Relaxed structures from a DFT study of Si on C's site near the interface of SiO2 on 4H-SiC(1-100)

They can include metastable forms and reference structures, such as a clean host or a free molecule. Learned potentials proposed many of the starting structures, and made any amorphous part.

A periodic cell (C79H4O69Si113), relaxed in HSE06:
265
Lattice="12.3112 0 0 0 10.0772 0 -0.1149 0.7693 25.09" pbc="T T T"
Si 7.607 5.106 0.162
Si 4.529 5.29 0.173
C 7.724 6.979 0.173
C 1.508 7.193 0.238
C 4.614 7.202 0.152
H 3.046 10.028 0.173
Si 10.786 5.065 0.329
Si 1.496 5.306 0.321
C 10.798 6.931 0.34
Si 9.206 9.603 1
Si 3.038 2.795 1.134
C 9.163 4.544 1.147
C 6.064 4.58 1.059
Si 3.069 7.768 1.131
Si 6.175 7.77 1.052
C 6.134 9.671 1.112
Si 0.03 2.671 1.184
Si 6.077 2.712 1.155
Si 9.195 2.697 1.215
C 0.024 4.537 1.192
C 3.046 4.688 1.192
Si 9.225 7.445 1.204
Si 12.289 7.757 1.172
C 3.056 9.631 1.196
C 12.293 9.652 1.155
Si 1.532 0.195 2.031
Si 4.586 0.206 2.006
C 4.55 2.104 2.019
C 1.555 2.087 2.051
C 7.615 2.138 2.073
C 10.783 2.132 2.079
Si 7.521 0.26 2.162
Si 10.889 0.255 2.171
Si 6.117 5.226 2.878
C 3.063 7.145 2.921
C 6.154 7.127 2.855
C 12.295 7.112 2.94
Si 9.191 5.178 2.954
Si 12.295 5.209 2.955
Si 3.055 5.259 2.954
C 9.216 7.057 3.003
Si 1.527 2.712 3.827
Si 4.576 2.715 3.807
Si 7.65 2.722 3.839
Si 10.762 2.719 3.846
C 1.522 4.603 3.848
C 4.594 4.607 3.81
C 7.641 4.598 3.819
C 10.748 4.594 3.836
Si 7.667 7.741 3.817
Si 10.762 7.737 3.842
Si 1.523 7.754 3.824
Si 4.611 7.76 3.785
C 1.51 9.641 3.82
C 4.605 9.648 3.799
C 7.649 9.631 3.886
C 10.774 9.628 3.895
Si 3.057 0.19 4.697
Si 6.116 0.19 4.737
Si 9.212 0.193 4.73
C -0.015 2.084 4.719
C 3.054 2.086 4.71
C 6.116 2.083 4.698
C 9.209 2.09 4.71
Si -0.005 0.187 4.752
Si 1.513 5.234 5.62
Si 4.594 5.235 5.586
Si 7.663 5.237 5.595
Si 10.746 5.235 5.606
C 1.518 7.128 5.608
C 4.604 7.131 5.573
C 7.67 7.128 5.596
C 10.757 7.125 5.616
Si -0.027 2.714 6.489
Si 3.049 2.712 6.477
Si 6.128 2.711 6.463
Si 9.215 2.712 6.489
C 3.059 4.603 6.497
C 6.124 4.599 6.469
C 9.21 4.602 6.483
C 12.276 4.603 6.503
Si -0.022 7.748 6.509
Si 3.064 7.748 6.482
Si 6.136 7.752 6.479
Si 9.213 7.752 6.49
C -0.014 9.635 6.518
C 3.053 9.637 6.479
C 6.126 9.637 6.5
C 9.219 9.641 6.502
C 4.593 2.084 7.33
C 1.503 2.086 7.361
C 7.669 2.086 7.35
C 10.755 2.095 7.394
Si 1.518 10.268 7.385
Si 4.589 10.266 7.363
Si 7.676 10.27 7.371
Si 10.758 10.272 7.397
Si 6.125 5.23 8.235
C 6.147 7.121 8.245
Si 3.058 5.229 8.283
Si 9.213 5.235 8.262
Si 12.267 5.231 8.285
C -0.032 7.123 8.291
C 3.066 7.123 8.269
C 9.216 7.128 8.266
Si 1.492 2.703 9.127
Si 4.597 2.71 9.08
Si 7.668 2.713 9.117
C 1.494 4.593 9.149
C 7.66 4.601 9.093
Si 4.625 7.737 9.142
Si 7.679 7.754 9.147
C 4.597 9.62 9.126
C 7.686 9.639 9.142
Si 10.755 2.719 9.183
C 4.612 4.599 9.167
C 10.731 4.611 9.21
Si 1.519 7.748 9.155
Si 10.735 7.754 9.182
C 1.509 9.634 9.161
C 10.761 9.643 9.175
C 3.057 2.05 9.909
C 6.114 2.075 9.953
C 9.2 2.085 10.015
Si 3.065 10.231 10.013
Si 6.133 10.269 9.989
Si 9.221 10.28 10.042
C -0.011 2.102 10.104
Si -0.018 10.275 10.084
Si 7.652 5.239 10.838
Si 1.485 5.239 10.915
C 1.522 7.13 10.931
C 4.669 7.117 10.926
C 7.684 7.139 10.929
Si 4.651 5.224 10.976
Si 10.719 5.261 11.015
C 10.714 7.155 10.988
Si 3.039 2.703 11.604
Si 6.072 2.679 11.704
C 3.037 4.591 11.736
Si 9.212 2.69 11.786
C 6.211 4.552 11.847
C 9.121 4.569 11.779
Si 3.115 7.699 11.77
Si -0.028 7.765 11.804
Si 6.179 7.81 11.822
C 3.079 9.572 11.793
C 6.143 9.683 11.754
C 9.225 9.701 11.831
Si -0.01 2.756 11.918
C -0.043 4.652 11.921
Si 9.177 7.825 11.864
C -0.015 9.629 11.88
C 1.617 2.055 12.645
C 4.518 2.097 12.583
C 7.607 2.125 12.627
Si 4.597 10.284 12.644
C 10.738 2.091 12.706
Si 1.574 10.226 12.685
Si 7.653 10.336 12.662
Si 10.765 10.297 12.786
O 8.695 4.945 13.132
O 3.286 6.925 13.221
O 12.235 7.103 13.303
Si 2.989 5.337 13.439
O 6.388 7.506 13.448
Si 7.155 4.448 13.508
O 8.974 7.57 13.494
Si 0.083 5.509 13.607
H 10.67 2.481 13.73
O 2.122 2.531 13.925
O 7.317 2.838 13.865
H 4.641 9.835 14.05
Si 3.761 2.782 14.115
O 1.564 5.254 14.18
O 1.733 9.724 14.216
O 7.613 9.728 14.175
O 3.997 4.405 14.316
Si 7.659 8.101 14.32
O 10.824 9.838 14.36
O 6.627 5.118 14.842
O 11.394 5.09 14.801
O 4.186 2.086 15.482
O 2.796 7.746 15.737
Si 1.766 9.005 15.659
O 7.658 7.818 15.91
Si 11.187 9.416 15.885
O 0.24 8.534 15.952
O 11.031 3.092 16.439
Si 11.347 4.677 16.362
Si 6.105 5.158 16.367
O 5.075 6.408 16.459
O 9.959 8.673 16.594
O 2.291 10.096 16.747
O 11.507 0.616 16.801
Si 3.986 7.525 16.828
Si 4.199 2.834 16.916
O 5.485 3.784 16.949
O 2.957 3.847 17.117
O 0.456 4.92 17.138
O 10.135 5.441 17.087
O 4.628 9.019 17.092
O 7.43 5.258 17.233
Si 8.509 8.343 17.224
Si 11.695 2.035 17.465
O 0.932 2.417 17.717
Si 3.597 10.144 17.716
Si 1.531 3.917 17.848
O 4.192 1.562 17.923
O 7.774 9.624 17.949
Si 8.799 5.52 17.992
O 3.246 7.106 18.212
O 8.674 7.128 18.319
O 11.024 2.158 18.92
O 8.879 4.348 19.128
O 3.193 9.594 19.186
O 1.792 4.322 19.387
Si 7.995 10.189 19.486
Si 3.318 8.015 19.552
O 9.561 9.77 19.634
O 7.869 1.774 19.759
O 4.789 7.756 20.156
Si 8.542 3.235 20.288
O 11.662 8.14 20.377
O 6.985 9.301 20.448
Si 11.267 2.156 20.521
O 2.055 7.622 20.451
Si 10.651 9.368 20.751
Si 1.192 4.333 20.886
O 0.172 3.086 21.022
O 11.533 10.708 21
O 9.877 2.765 21.084
O 0.391 5.737 21.077
Si 0.6 7.345 21.082
Si 6.087 8.059 21.062
O 6.915 6.67 21.242
O 7.779 4.179 21.405
O 2.42 4.135 21.959
O 9.661 8.998 21.972
Si 7.783 5.634 22.153
O 9.209 6.435 22.372
O 5.482 8.348 22.524
O 0.629 7.906 22.584
Si 9.343 7.902 23.084
O 2.941 8.989 23.121
Si 2.74 4.511 23.502
O 7.595 1.142 23.606
Si 1.414 8.81 23.648
Si 4.479 8.95 23.613
O 10.576 1.129 23.659
O 7.296 5.401 23.692
O 0.77 10.32 23.669
O 4.976 10.513 23.71
O 4.088 5.425 23.758
O 1.461 5.428 23.917
O 7.967 8.238 23.927
H 10.707 5.368 24.023
O 10.616 8.127 24.064
Si 9.08 1.472 24.242
Si 11.997 1.104 24.518
Si 6.181 1.178 24.492
O 2.865 3.272 24.581
O 9.085 3.033 24.716
O -0.039 2.701 24.79
O 5.932 2.767 24.762

A periodic cell (C159H8O138Si225, charge +2), relaxed in HSE06:
530
Lattice="12.3112 10.0772 0 -12.3112 10.0772 0 -0.1149 0.7693 25.09" pbc="T T T"
C 7.769 6.856 0.127
Si -4.683 15.085 0.124
Si -4.684 5.192 0.187
Si 4.545 5.272 0.176
C -4.542 7.087 0.207
C -7.703 7.201 0.158
C 4.665 7.216 0.167
H -9.282 10.028 0.169
H 3.069 10.07 0.189
Si 4.529 15.373 0.172
C 1.492 17.265 0.241
Si 1.496 5.304 0.324
C 1.526 7.196 0.251
Si -1.522 15.092 0.308
Si 1.487 15.37 0.319
C -1.508 16.968 0.316
Si -1.552 5.168 0.365
C -1.553 7.052 0.371
Si 8.902 9.487 0.727
C 6.819 9.543 0.886
Si 6.291 7.683 1.017
Si 3.034 2.788 1.126
Si 3.097 7.749 1.137
Si -9.255 7.765 1.131
Si -6.144 7.777 1.061
Si 6.097 12.813 1.14
Si 3.011 12.888 1.114
C -6.231 14.618 1.051
C -3.137 14.564 1.131
C 6.074 14.675 1.06
C -0.189 19.712 1.133
Si 0.004 2.683 1.168
Si -3.11 2.756 1.195
C -3.156 4.584 1.152
C -0.001 4.558 1.189
C 3.048 4.687 1.193
Si -3.087 7.761 1.211
Si -0.01 7.759 1.191
C -9.295 9.633 1.194
C -3.112 9.649 1.197
C -0.058 9.634 1.205
C 3.081 9.632 1.194
C -6.151 9.655 1.172
Si -6.221 12.738 1.158
Si -0.001 12.701 1.179
C 0.017 14.576 1.187
C 3.044 14.764 1.192
Si -3.072 17.43 1.185
Si -0.048 17.809 1.162
Si -3.114 12.728 1.253
C 1.525 2.091 2.037
Si -10.845 10.276 2.03
Si -7.733 10.277 2.03
C -7.769 12.171 2.016
C 1.552 12.154 2.046
C 4.559 12.205 2.018
C -1.577 2.116 2.06
Si -4.648 10.255 2.103
Si -1.579 10.25 2.112
Si 1.491 10.272 2.064
C -4.678 12.146 2.083
C -1.549 12.136 2.091
C 7.634 12.257 2.087
Si 10.714 10.332 2.156
Si 4.411 10.393 2.165
Si 7.547 10.457 2.298
C 6.172 7.125 2.839
Si -6.197 5.24 2.886
Si -3.123 5.241 2.933
Si 6.125 5.199 2.868
C -6.16 7.128 2.86
C 3.071 7.146 2.922
Si -3.121 15.214 2.943
Si -0.025 15.265 2.948
C -0.029 17.175 2.929
C 3.054 17.221 2.919
Si -0.019 5.214 2.961
Si 3.055 5.251 2.956
C -3.096 7.124 2.962
C -0.014 7.11 2.951
Si 3.047 15.339 2.956
C -3.098 17.113 2.984
Si -1.571 2.733 3.843
Si 1.515 2.711 3.822
C -4.663 4.633 3.82
C -1.579 4.608 3.824
C 1.519 4.602 3.845
C 4.596 4.604 3.804
Si -4.644 7.743 3.825
Si 1.523 7.744 3.834
Si 4.62 7.734 3.779
Si 7.673 7.712 3.815
Si -7.708 7.758 3.789
C -10.834 9.636 3.805
C -7.724 9.642 3.806
C 1.514 9.635 3.83
C 4.622 9.644 3.815
Si -7.741 12.784 3.804
Si -4.662 12.762 3.841
Si -1.557 12.761 3.85
Si 1.519 12.79 3.829
Si 4.58 12.822 3.838
C -4.669 14.65 3.808
C -1.567 14.644 3.825
C 1.517 14.676 3.844
C 4.591 14.693 3.812
Si -1.558 17.792 3.836
Si 1.51 17.823 3.82
Si -1.555 7.737 3.851
C -4.643 9.625 3.857
C -1.566 9.62 3.866
C 7.659 9.624 3.899
C 10.714 9.618 3.859
Si 7.665 12.851 3.871
Si -0.034 0.19 4.73
C -0.037 2.086 4.702
Si -9.272 10.264 4.694
Si -6.192 10.263 4.714
Si -3.106 10.256 4.744
Si -0.028 10.26 4.737
Si 3.031 10.275 4.732
C -9.271 12.16 4.7
C -6.204 12.153 4.695
C -3.106 12.152 4.721
C -0.015 12.153 4.718
C 3.055 12.164 4.708
C 6.124 12.174 4.697
C 9.202 12.172 4.721
Si 6.121 10.286 4.77
Si 9.211 10.277 4.772
Si -4.649 5.249 5.608
Si -1.57 5.235 5.609
Si 1.51 5.228 5.623
Si 4.595 5.226 5.585
C -7.713 7.131 5.573
C -4.642 7.13 5.599
C -1.56 7.121 5.617
C 1.518 7.123 5.609
C 4.609 7.13 5.565
C 7.671 7.12 5.587
Si -4.649 15.297 5.592
Si -1.57 15.297 5.603
Si 1.506 15.308 5.622
Si 4.59 15.318 5.597
C -1.563 17.193 5.605
C 1.509 17.202 5.601
Si -3.098 2.718 6.508
Si -0.036 2.712 6.487
C -3.105 4.603 6.487
C -0.04 4.6 6.497
C 3.057 4.6 6.492
Si -0.027 7.744 6.511
Si 3.064 7.739 6.486
Si 6.138 7.743 6.481
Si -6.179 7.753 6.48
Si -3.1 7.75 6.5
C -9.272 9.634 6.47
C -6.183 9.636 6.481
C -3.096 9.635 6.507
C -0.025 9.631 6.502
C 3.055 9.631 6.485
C 6.129 9.635 6.503
C 9.213 9.635 6.515
Si -9.269 12.785 6.474
Si -6.188 12.78 6.463
Si -3.101 12.781 6.496
Si -0.032 12.786 6.492
Si 3.044 12.792 6.488
Si 6.128 12.797 6.482
C -6.189 14.671 6.463
C -3.104 14.673 6.479
C -0.039 14.675 6.498
C 3.054 14.679 6.495
C 6.122 14.679 6.47
Si -3.099 17.819 6.495
Si -0.03 17.82 6.505
Si 3.056 17.824 6.483
C -0.036 19.71 6.494
C -7.726 12.157 7.323
C -4.648 12.16 7.35
C 4.591 12.16 7.329
C -1.56 2.092 7.396
C 1.494 2.083 7.351
Si -10.806 10.266 7.376
Si -7.727 10.263 7.353
Si -4.641 10.267 7.373
Si -1.559 10.269 7.401
Si 1.506 10.266 7.385
Si 4.588 10.267 7.376
Si 7.675 10.27 7.391
Si 10.754 10.271 7.407
C -1.558 12.167 7.394
C 1.5 12.159 7.359
C 7.667 12.162 7.355
C -6.168 7.121 8.243
C 6.146 7.118 8.241
Si -6.188 15.302 8.236
Si 6.122 15.309 8.243
Si -3.1 5.235 8.272
Si -0.048 5.228 8.287
Si 3.056 5.223 8.284
C -3.099 7.125 8.269
C -0.035 7.12 8.288
C 3.066 7.119 8.266
Si -3.101 15.306 8.264
Si -0.05 15.305 8.285
Si 3.053 15.306 8.287
C -3.099 17.2 8.263
C -0.038 17.198 8.283
C 3.06 17.199 8.264
Si 1.486 2.7 9.126
C -4.654 4.599 9.095
C 1.491 4.59 9.145
Si -7.691 7.736 9.142
Si 4.624 7.732 9.145
C -10.812 9.632 9.149
C -7.718 9.618 9.114
C -4.631 9.637 9.139
C 4.596 9.617 9.126
C 7.682 9.636 9.148
Si -7.719 12.783 9.079
Si -4.648 12.786 9.121
Si 1.487 12.778 9.132
Si 4.594 12.788 9.087
Si 7.665 12.791 9.13
C -4.654 14.674 9.09
C 1.49 14.668 9.145
Si -1.558 2.717 9.191
C -1.583 4.608 9.21
C 4.609 4.596 9.162
Si 1.516 7.744 9.155
Si 7.677 7.749 9.153
Si -4.636 7.752 9.152
Si -1.579 7.751 9.187
C -1.552 9.64 9.174
C 1.504 9.63 9.155
C 10.758 9.64 9.175
Si -1.559 12.792 9.187
C -1.583 14.684 9.207
C 4.608 14.675 9.165
Si -1.58 17.827 9.185
Si 1.512 17.823 9.153
C -9.26 12.125 9.903
C -6.203 12.149 9.949
C 3.053 12.125 9.908
Si -9.252 10.229 10.005
Si 3.06 10.229 10.015
Si -6.184 10.267 9.987
Si -3.094 10.277 10.043
Si 6.13 10.268 9.998
C 6.11 12.15 9.954
C -3.115 12.159 10.012
C 9.197 12.16 10.017
C -0.014 2.099 10.103
Si -0.022 10.272 10.087
Si 9.22 10.278 10.051
C -0.014 12.176 10.102
Si -0.021 20.35 10.087
Si -4.663 5.238 10.845
Si -4.663 15.312 10.84
Si 1.482 5.236 10.916
C -7.646 7.116 10.922
C -4.631 7.136 10.928
C 1.52 7.127 10.926
C 4.667 7.114 10.923
C 7.681 7.135 10.929
Si 1.481 15.314 10.915
C 1.517 17.205 10.925
Si 4.649 5.22 10.977
Si -1.594 5.26 11.021
C -1.6 7.153 10.988
Si -1.595 15.335 11.017
Si 4.648 15.3 10.98
C -1.602 17.229 10.986
Si -9.276 12.777 11.604
Si 3.035 12.779 11.607
C 3.034 4.587 11.733
C -6.174 9.68 11.749
Si -6.244 12.753 11.704
Si 6.067 12.756 11.71
C 3.034 14.666 11.734
C -3.192 4.567 11.78
Si 3.112 7.696 11.77
Si -6.136 7.808 11.824
Si -0.03 7.763 11.806
Si 6.176 7.806 11.825
C -9.237 9.57 11.783
C 3.076 9.569 11.79
C -3.09 9.699 11.828
C 6.139 9.68 11.756
C 9.223 9.699 11.834
Si -3.102 12.763 11.787
Si 9.21 12.766 11.792
C -6.104 14.626 11.843
C -3.192 14.642 11.776
C 6.207 14.628 11.848
Si -0.032 17.84 11.805
Si 3.11 17.775 11.767
Si -0.012 2.754 11.922
C -0.045 4.65 11.922
Si -3.138 7.823 11.866
C -0.017 9.627 11.878
Si -0.013 12.83 11.921
C -0.046 14.726 11.917
Si -3.137 17.899 11.868
C -0.018 19.704 11.88
C 1.615 2.051 12.646
Si -7.719 10.281 12.64
Si 4.592 10.282 12.647
C 1.614 12.13 12.646
C -7.797 12.17 12.578
C -4.708 12.199 12.624
C 4.514 12.171 12.582
C 7.604 12.2 12.629
C -1.575 2.09 12.708
Si -10.739 10.222 12.686
Si 1.571 10.224 12.688
Si -4.663 10.333 12.662
Si 7.65 10.334 12.667
C -1.576 12.165 12.705
Si -1.549 10.293 12.786
Si 10.764 10.295 12.792
O -3.618 4.943 13.131
O -3.619 15.02 13.126
O 3.284 6.921 13.217
O 3.283 17.002 13.216
O -0.076 7.101 13.302
O -0.081 17.176 13.3
Si 2.987 5.333 13.44
O -5.926 7.502 13.447
O 6.385 7.503 13.448
Si 2.987 15.414 13.44
O -3.341 7.566 13.492
Si -5.158 14.522 13.508
Si 7.153 14.525 13.514
O -3.342 17.644 13.495
Si 0.08 5.508 13.612
Si 0.08 15.582 13.606
H -1.641 2.48 13.732
H -1.645 12.555 13.729
O 2.121 2.529 13.923
O 2.119 12.609 13.923
O -4.998 12.911 13.86
O 7.312 12.913 13.865
H -7.68 9.827 14.044
H 4.633 9.829 14.051
Si -8.55 12.855 14.115
Si 3.759 12.858 14.117
O 1.562 5.249 14.18
O -10.573 9.713 14.212
O -4.704 9.723 14.173
O 1.735 9.721 14.216
O 7.609 9.724 14.177
O 1.562 15.329 14.177
O 3.998 4.402 14.31
Si -4.655 8.097 14.321
Si 7.656 8.098 14.324
O 3.998 14.482 14.311
O -1.489 9.828 14.355
O 10.826 9.84 14.364
O -5.679 5.12 14.848
O -0.922 5.091 14.803
O -5.683 15.195 14.839
O -0.921 15.151 14.791
O -8.12 12.161 15.479
O 4.186 12.161 15.481
O 2.797 7.743 15.736
Si 1.767 9.002 15.66
O 2.796 17.816 15.743
Si 1.77 19.078 15.66
O -4.651 7.813 15.911
O 7.653 7.819 15.913
O 0.242 8.529 15.948
Si -1.121 9.411 15.882
Si -1.123 19.492 15.892
O 0.242 18.612 15.953
O -1.278 3.086 16.435
Si -0.966 4.673 16.365
O 5.078 6.409 16.449
Si -0.967 14.756 16.359
Si -6.205 15.235 16.364
Si 6.109 15.233 16.374
O -7.233 6.404 16.463
O -1.291 13.175 16.456
O -2.347 8.667 16.592
O -2.355 18.748 16.592
O -10.016 10.097 16.742
O 2.291 10.093 16.749
Si -8.321 7.521 16.831
Si 3.992 7.526 16.822
O -0.799 10.696 16.786
O 11.501 10.687 16.818
Si -8.108 12.909 16.915
Si 4.203 12.912 16.915
O -6.826 13.863 16.948
O 5.492 13.855 16.948
O 2.957 3.839 17.114
O 0.457 4.915 17.134
O -2.175 5.427 17.102
O -7.68 9.016 17.092
O 4.632 9.021 17.086
O 2.965 13.931 17.109
O 0.458 15.002 17.126
O -2.174 15.539 17.07
O -4.879 5.252 17.244
Si -3.797 8.338 17.222
Si 8.507 8.345 17.223
O -4.88 15.339 17.23
Si -0.62 2.034 17.469
Si -0.608 12.109 17.46
O 0.928 2.413 17.729
Si -8.71 10.144 17.712
Si 3.601 10.145 17.711
O 0.94 12.499 17.7
Si 1.531 3.912 17.844
Si 1.534 14 17.831
O -4.527 9.619 17.948
O 7.777 9.631 17.948
O -8.113 11.637 17.921
O 4.191 11.641 17.923
Si -3.511 5.52 18.004
Si -3.507 15.604 17.979
O 3.262 7.104 18.211
O 3.255 17.181 18.22
O -3.633 7.128 18.323
O -3.64 17.21 18.322
O -1.298 2.171 18.925
O -1.261 12.207 18.927
O -3.412 14.424 19.105
O -3.44 4.362 19.16
O -9.116 9.597 19.184
O 3.206 9.595 19.186
O 1.79 4.324 19.384
O 1.793 14.406 19.373
Si 3.334 8.016 19.545
Si -4.297 10.188 19.478
Si 8.001 10.202 19.48
Si -8.982 8.021 19.552
O -2.728 9.777 19.63
O 9.567 9.784 19.633
O -4.423 11.848 19.742
O 7.869 11.86 19.771
O -7.513 7.769 20.166
O 4.799 7.757 20.168
Si -3.753 13.307 20.258
Si 8.538 13.32 20.309
O -0.617 8.167 20.385
O -0.637 18.223 20.363
Si -1.046 2.163 20.521
O 2.081 7.621 20.458
O -5.308 9.309 20.454
O 7.001 9.306 20.451
Si -1.034 12.241 20.526
O 2.072 17.707 20.464
Si -1.649 19.449 20.735
Si -1.646 9.382 20.754
Si 1.19 4.34 20.877
Si 1.198 14.416 20.869
O 0.165 3.097 21.031
O 11.535 10.713 21.006
O 0.186 13.168 21.027
O -2.438 2.757 21.108
O 0.398 5.749 21.079
Si 0.622 7.354 21.077
Si -6.209 8.071 21.06
Si 6.101 8.068 21.055
O -0.789 10.728 21.058
O -2.419 12.87 21.071
O 0.401 15.821 21.076
Si 0.61 17.428 21.07
O -5.385 6.68 21.249
O 6.914 6.675 21.267
O -4.549 14.243 21.357
O 7.785 14.258 21.449
O 2.432 14.221 21.946
O 2.418 4.142 21.956
O -2.639 8.984 21.961
O 9.676 8.98 21.962
Si -4.533 15.674 22.126
Si -4.519 5.653 22.163
O -3.081 6.43 22.371
O -3.104 16.475 22.372
O -6.814 8.356 22.531
O 5.511 8.4 22.523
O 0.676 7.905 22.588
O 0.618 17.992 22.578
Si -2.938 7.897 23.077
O -9.372 8.976 23.128
Si -2.956 17.946 23.051
O 2.975 9.035 23.171
O 7.652 11.378 23.357
Si 2.738 4.516 23.492
Si 2.744 14.593 23.483
Si -7.832 8.937 23.611
Si 4.518 8.961 23.63
O 10.586 11.23 23.616
Si 1.412 18.878 23.643
O -5.006 5.481 23.722
Si 1.437 8.811 23.655
O -11.533 10.318 23.699
O 0.783 10.312 23.706
O -5.004 15.381 23.665
O 4.085 5.438 23.759
O -7.347 10.499 23.752
O 5.042 10.517 23.815
O 4.094 15.498 23.763
O 1.458 5.426 23.924
O 7.984 8.22 23.923
O -4.302 8.252 23.93
O -1.81 10.937 23.917
O -4.663 10.97 23.883
O 1.465 15.503 23.914
H -1.599 15.4 24.001
H -1.623 5.505 24.051
O -1.659 8.119 24.057
Si 9.097 11.646 24.092
O -1.694 18.177 24.05
Si 6.342 11.277 24.376
Si -0.325 1.107 24.499
O 2.867 3.276 24.574
Si -0.323 11.112 24.574
Si -6.139 11.19 24.566
Si -3.238 11.269 24.616
O 2.866 13.349 24.572
O 9.095 13.147 24.703
O -0.053 2.699 24.785
O -0.079 12.724 24.788
O -6.353 12.794 24.765
O 5.997 12.812 24.784
O -3.221 12.886 24.836
